DFT-PBEsol gives delta′-Ti2N (space group I41/amd) (+2% biaxial strain in the (100) plane) a density of states N(E) averaged over approximately EF ± 0.2 eV of 0.412 states/eV per atom, a strain energy per atom of 11.49 meV/atom and an average of the two in-plane principal stresses (tension taken as positive) of 7.381 GPa.

TPSS gives YAg (space group Cmcm) (on the lattice of CaAg) a density of states N(E) averaged over approximately EF ± 0.2 eV of 1.128 states/eV per atom and a mean magnitude of the group velocity on the Fermi surface of 3.129 10⁵ m/s.

DFT (r2SCAN) gives B2 AgSc a density of states N(E) averaged over approximately EF ± 0.2 eV of 0.712 states/eV per atom, a mean magnitude of the group velocity on the Fermi surface of 5.255 10⁵ m/s, a Hill shear modulus of 33.40 GPa, a Hill Young's modulus EH of 89.10 GPa, an elastic stiffness coefficient c11 of 115.6 GPa and an elastic stiffness coefficient c12 of 76.33 GPa.

GFN1-xTB (tight binding) predicts that InB3As4 (space group R3m, No. 160) (under an applied pressure of 3 GPa) has a density of states N(E) averaged over approximately EF ± 0.2 eV of 0.213 states/eV per atom.

DFT-PBEsol predicts that ordered PtIn1.5Ga0.5 (space group P-4m2, No. 115) (under an applied pressure of 3 GPa) has a density of states N(E) averaged over approximately EF ± 0.2 eV of 0.380 states/eV per atom.

DFT-PBEsol gives NiPtNb2Si2 (space group R-3m, No. 166) (using the Nb2CoNiSi2 cell parameters) a density of states N(E) averaged over approximately EF ± 0.2 eV of 0.684 states/eV per atom.

PBE+SOC gives Hf (space group P6/mmm, No. 191) a density of states N(E) averaged over approximately EF ± 0.2 eV of 0.787 states/eV per atom and a mean magnitude of the group velocity on the Fermi surface of 3.550 10⁵ m/s.

DFT-PBE predicts that Cu2La2I (space group P-6m2, No. 187) (using the La2Ni2I cell parameters) has a density of states N(E) averaged over approximately EF ± 0.2 eV of 0.739 states/eV per atom.

TPSS predicts that ordered W0.6Mo0.4 (space group Fmmm, No. 69) (-3.6% equibiaxial strain in (100)) has a density of states N(E) averaged over approximately EF ± 0.2 eV of 0.524 states/eV per atom.

rSCAN gives LiInO (space group P4/mmm, No. 123) (+1.5% equibiaxial strain in (110)) a density of states N(E) averaged over approximately EF ± 0.2 eV of 0.128 states/eV per atom, a strain energy per atom of 2.265 meV/atom and an average of the two in-plane principal stresses (tension taken as positive) of 2.012 GPa.

PBEsol+U gives Mg4CuO5 (space group I4/mmm) a density of states N(E) averaged over approximately EF ± 0.2 eV of 0.285 states/eV per atom.

DFT-PBE gives RuFe (space group Cmmm) a density of states N(E) averaged over approximately EF ± 0.2 eV of 1.298 states/eV per atom, a mean magnitude of the group velocity on the Fermi surface of 3.674 10⁵ m/s, a degree of spin polarisation around EF of 3.84 % and a largest on-site spin moment of 2.643 μB.

vdW-DF-cx predicts that a sheet of GeZrBi2Br2 (remark: doubtful) has a density of states N(E) averaged over approximately EF ± 0.2 eV of 0.536 states/eV per atom.

PBE+D3(BJ) predicts that Sn2GePb (space group Pmm2, No. 25) (applied [010]–[001] shear of +1.2%) has a density of states N(E) averaged over approximately EF ± 0.2 eV of 0.137 states/eV per atom.

rVV10 predicts that a sheet of Nb2InScS4Se4 (under an in-plane biaxial strain of +1%) has a density of states N(E) averaged over approximately EF ± 0.2 eV of 0.161 states/eV per atom, a strain energy per atom of 1.162 meV/atom and a mean in-plane stress (σxx + σyy)/2 (negative in compression) of 0.519 N/m.

DFT-PBEsol predicts that MnP-type NiSi (-1.5% equibiaxial strain in (001)) has a density of states N(E) averaged over approximately EF ± 0.2 eV of 0.257 states/eV per atom, a strain energy per atom of 5.921 meV/atom and an average of the two in-plane principal stresses (tension taken as positive) of -5.328 GPa.

WC predicts that TaTiSr2O6 (space group P4/mmm, No. 123) (+3% [100] uniaxial strain) has a density of states N(E) averaged over approximately EF ± 0.2 eV of 0.206 states/eV per atom, a strain energy per atom of 10.94 meV/atom and an axial stress under uniaxial loading (tensile positive) of 9.034 GPa.

DFT-PBE gives ZrCu (space group Pm-3m, No. 221) (+1.6% [110] uniaxial strain) a density of states N(E) averaged over approximately EF ± 0.2 eV of 1.272 states/eV per atom, a mean magnitude of the group velocity on the Fermi surface of 3.029 10⁵ m/s, a degree of spin polarisation around EF of -7.89 %, a largest on-site spin moment of 0.170 μB, a strain energy per atom of 1.129 meV/atom and an axial stress under uniaxial loading (tensile positive) of 1.232 GPa.

DFT-PBE predicts that WTiSi4 (space group Amm2, No. 38) (+2% [100] uniaxial strain) has a density of states N(E) averaged over approximately EF ± 0.2 eV of 0.514 states/eV per atom.

PBE+D3 gives In2PSb (space group P3m1) (+0.5% biaxial strain in the (0001) plane) a density of states N(E) averaged over approximately EF ± 0.2 eV of 0.050 states/eV per atom.

DFT (LDA) gives BaSi2 (space group R-3m) (on the lattice of CaSi2) (remark: doubtful: the cells may differ in a second way, such as a distortion that only some of them made, so their differences needn't come from the stated change) a density of states N(E) averaged over approximately EF ± 0.2 eV of 0.239 states/eV per atom.

rSCAN gives Ga2NP (space group P3m1) a density of states N(E) averaged over approximately EF ± 0.2 eV of 0.066 states/eV per atom.

DFT-PBEsol predicts that Mo5WNb (space group Fmm2, No. 42) has a density of states N(E) averaged over approximately EF ± 0.2 eV of 0.523 states/eV per atom.

DFT-PBEsol gives ThAl2 (space group P6/mmm) a density of states N(E) averaged over approximately EF ± 0.2 eV of 0.242 states/eV per atom, a mean magnitude of the group velocity on the Fermi surface of 4.419 10⁵ m/s, a Hill shear modulus of 62.00 GPa, a Hill Young's modulus EH of 151.8 GPa, an elastic stiffness coefficient c11 of 192.5 GPa and an elastic stiffness coefficient c12 of 49.32 GPa.